Simulation summary

| Formula | Symmetry | System | Functional | Result |
|---|---|---|---|---|
| alumotantite (aluminum tantalate) | - | temperature: 300 | r²SCAN | highest principal lattice thermal conductivity (LTC) at 300 K from an r2SCAN phonon BTE calculation 13.71 W/(m·K); isotopically pure average lattice thermal conductivity at 300 K (r2SCAN, BTE) 11.16 W/(m·K); τ_4ph⁻¹/τ_tot⁻¹ for heat-carrying modes (r2SCAN-BTE, T = 300 K) 4 %; phonon mean free path at which the normalized cumulative κ_L reaches 0.5 (BTE with r2SCAN, T = 300 K) 44.0 nm |
| delafossite copper aluminum oxide | R-3m | temperature: 300 | r²SCAN | highest principal lattice thermal conductivity (LTC) at 300 K from an r2SCAN phonon BTE calculation 69.71 W/(m·K); κ_lat along the lowest-conductivity axis (T = 300 K, BTE, r²SCAN) 57.09 W/(m·K); r2SCAN Boltzmann-transport lattice thermal conductivity anisotropy (highest/lowest direction) at 300 K 1.22; isotopically pure average lattice thermal conductivity at 300 K (r2SCAN, BTE) 62.17 W/(m·K); r2SCAN Boltzmann-equation mean phonon linewidth relative to frequency at 300 K 2.0 %; relative coherence contribution to the lattice thermal conductivity at 300 K (BTE, r2SCAN) 0.0 % |
| sodium rhenium nitride NaReN2 | P63/mmc | temperature: 300 | r²SCAN | highest principal lattice thermal conductivity (LTC) at 300 K from an r2SCAN phonon BTE calculation 102.02 W/(m·K); κ_lat along the lowest-conductivity axis (T = 300 K, r²SCAN) 9.44 W/(m·K); lattice thermal conductivity anisotropy κ_max/κ_min at 300 K (r2SCAN) 10.8; isotopically pure average lattice thermal conductivity at 300 K (r2SCAN, BTE) 72.53 W/(m·K); r2SCAN Boltzmann-equation mean phonon linewidth relative to frequency at 300 K 0.5 %; phonon mean free path at which the normalized cumulative κ_L reaches 0.5 (BTE with r2SCAN, T = 300 K) 106.7 nm |
| delafossite CuRhO2 | - | temperature: 300 | r²SCAN | highest principal lattice thermal conductivity (LTC) at 300 K from an r2SCAN phonon BTE calculation 80.75 W/(m·K); κ_lat along the lowest-conductivity axis (T = 300 K, BTE, r²SCAN) 79.96 W/(m·K); r2SCAN Boltzmann-transport lattice thermal conductivity anisotropy (highest/lowest direction) at 300 K 1.01; isotopically pure average lattice thermal conductivity at 300 K (r2SCAN, BTE) 83.16 W/(m·K); r2SCAN Boltzmann-equation mean phonon linewidth relative to frequency at 300 K 0.5 %; relative coherence contribution to the lattice thermal conductivity at 300 K (BTE, r2SCAN) 0.0 % |
| ordered ZnSn0.5Ge0.5N2 | Pc | temperature: 300 | r²SCAN | highest principal lattice thermal conductivity (LTC) at 300 K from an r2SCAN phonon BTE calculation 47.16 W/(m·K); isotopically pure average lattice thermal conductivity at 300 K (r2SCAN, BTE) 45.79 W/(m·K); τ_4ph⁻¹/τ_tot⁻¹ for heat-carrying modes (r2SCAN-BTE, T = 300 K) 4 %; phonon mean free path at which the normalized cumulative κ_L reaches 0.5 (BTE with r2SCAN, T = 300 K) 408.0 nm |
| sodium zinc scandium sulfide NaZn3ScS5 | R3m | temperature: 300 | r²SCAN | highest principal lattice thermal conductivity (LTC) at 300 K from an r2SCAN phonon BTE calculation 7.55 W/(m·K); κ_lat along the lowest-conductivity axis (T = 300 K, r²SCAN) 3.02 W/(m·K); lattice thermal conductivity anisotropy κ_max/κ_min at 300 K (r2SCAN) 2.5; isotopically pure average lattice thermal conductivity at 300 K (r2SCAN, BTE) 6.22 W/(m·K); mean fractional phonon linewidth ⟨Γ/ω⟩ at T = 300 K from r²SCAN 1.8 %; relative coherence contribution to the lattice thermal conductivity at 300 K (BTE, r2SCAN) 4 % |